Computed values

BiAu$_{2}$Ba$_{5}$ [Fmmm], La-on-Ba substitution (14-fold site), 1 out of 20 by PET-OMat-S (machine-learned potential) => substitutional energy 0.3 eV
fluorite-type platinum dialuminide [Fm$\bar{3}$m], Cd-on-Al substitution, 1 out of 16 by PET-OMAD-S (machine-learned potential) => substitutional energy 1.3 eV
In$_{2}$Sc$_{3}$Y$_{2}$N$_{7}$ [R3m], As-on-N substitution (site 3 of 7), 1 out of 21 by optB86b-vdW (remark: doubtful: it includes the strain energy of another functional's geometry) => substitutional energy 3.7 eV
Cs3YF6 [P-1], Cl substituting for F (site 1 of 3), 1 in 18 by PBEsol => substitutional energy 1.8 eV
Hg$_{3}$BeTe$_{4}$ [I$\bar{4}$2m], Au-on-Hg substitution (site 2 of 2), 1 out of 12 by r²SCAN+D4 (remark: doubtful: it includes the strain energy of another functional's geometry) => substitutional energy 0.7 eV
R-phase BFO, As-on-O substitution, 1 out of 18 by r²SCAN (remark: doubtful: it includes the strain energy of another functional's geometry) => substitutional energy 5.2 eV
Mg2CuGa8 [Cmmm], Si substituting for Ga (site 1 of 3), 1 in 24 by PBEsol => substitutional energy 0.5 eV
CuScBaTe$_{3}$ [Cmcm], Pb-on-Ba substitution, 1 out of 6 by r²SCAN => substitutional energy 3.7 eV
Zn$_{4}$Th [I4/mmm], Al-on-Zn substitution (4-fold site), 1 out of 20 by N12 (remark: doubtful: it includes the strain energy of another functional's geometry) => substitutional energy -0.4 eV
Ga$_{2}$InN$_{2}$As [P3m1], Pb-on-In substitution (site 2 of 2), 1 out of 8 by HSE06 (remark: doubtful: it includes the strain energy of another functional's geometry) => substitutional energy 2.5 eV
ordered Cd$_{0.25}$Zn$_{0.75}$Te [R3m], In-on-Cd substitution, 1 out of 4 by r²SCAN => substitutional energy 1.2 eV
spinel magnesium orthogermanate, Si-on-O substitution, 1 out of 32 by WC (remark: doubtful: it includes the strain energy of another functional's geometry) => substitutional energy 9.4 eV
Sr6RhPt [P-31c], Al substituting for Pt, 1 in 4 by optB88-vdW => substitutional energy 2.4 eV
PtTiTe$_{4}$ [P$\bar{3}$m1], Sb-on-Te substitution (next to 3 Ti), 1 out of 16 by BEEF-vdW => substitutional energy 0.9 eV
aluminium diboride [P6/mmm], Ti-on-Al substitution, 1 out of 24 by optPBE-vdW (remark: doubtful) => substitutional energy -2.5 eV
In$_{2}$Y$_{6}$C [Fm$\bar{3}$m], Si-on-C substitution, 1 out of 4 by MS1 (remark: doubtful: it includes the strain energy of another functional's geometry) => substitutional energy 1.7 eV